{"formula": "an isolated pair of neutral Zr and I atoms", "case": "lowest electronic state found, spin-unrestricted", "xc": "scalar-relativistic r2SCAN", "excess of α over β electrons at an interatomic distance of 1.4 Å": 3, "excess of α over β electrons at an interatomic distance of 1.5 Å": 3, "excess of α over β electrons at an interatomic distance of 1.6 Å": 3, "excess of α over β electrons at an interatomic distance of 2.4 Å": 3}
{"formula": "isolated neutral Be–Ar atom pair", "case": "lowest-energy state found, separate α and β spatial orbitals", "xc": "scalar-relativistic r2SCAN", "excess of α over β electrons at an interatomic distance of 0.7 Å": 2, "excess of α over β electrons at an interatomic distance of 0.8 Å": 0.00, "excess of α over β electrons at an interatomic distance of 0.9 Å": 0.00, "excess of α over β electrons at an interatomic distance of 1 Å": 0.00, "excess of α over β electrons at an interatomic distance of 1.1 Å": 0.00, "excess of α over β electrons at an interatomic distance of 1.2 Å": 0.00}
{"formula": "isolated neutral F–Cd atom pair", "case": "lowest-energy state found, separate α and β spatial orbitals", "xc": "scalar-relativistic r2SCAN", "excess of α over β electrons at an interatomic distance of 1.8 Å": 1}
{"formula": "an isolated pair of neutral Xe and Ba atoms", "case": "lowest electronic state found, spin-unrestricted", "xc": "scalar-relativistic ωB97M-V", "remark": "unlike r2SCAN's", "excess of α over β electrons at an interatomic distance of 0.35 Å": 0.00}